Simulation summary

With r2SCAN + SOC, we obtain for barium cadmium arsenide (Ba3Cd2As4) [C2/m] (r2SCAN structure, axes b < c < a) (remark: without dispersion, so weakly bound layers or chains may lie too far apart; its Fermi surface is small, so slight doping could change this greatly; it has a gap, or nearly one, in some functional, so may be no metal) a ρ_0λ from the directionally averaged conductivity in the constant-mean-free-path approximation of 302 ×10⁻¹⁶ Ω m².

With transition-state theory on rev-vdW-DF2//r2SCAN+rVV10, we obtain for the reaction HfCp(NMe2)3 → C11H22HfN3* + H* (by C-H scission; HfCp(NMe2)3 = (cyclopentadienyl)tris(dimethylamido)hafnium) at a full inhibitor layer of acetylacetone (enol) (bound by Hacac → C5H7O2* + ½ H2; 2.7 per nm²), less one molecule per cell, on bare W(110) (1.48 nm² cell, gas at 10 Pa) (remark: not checked against measurements; assumes that the H is carried off; with estimated vibrations) a common logarithm of the net per-site reaction rate in s⁻¹ at 150 °C, competition from other reactions ignored of 0.0, a common logarithm of the net per-site reaction rate in s⁻¹ at 250 °C, competition from other reactions ignored of 1.1 and a common logarithm of the net per-site reaction rate in s⁻¹ at 350 °C, competition from other reactions ignored of -0.2.